triclinic AuF$_6$Ir (#2)
functional: r2SCAN+rVV10
local magnetic moment on Au: 0.50 μB
local magnetic moment on Ir: 0.59 μB

CuCoF6 (P-1)
functional: r2SCAN+U
local magnetic moment on Cu: -1.18 μB
local magnetic moment on Co: 3.08 μB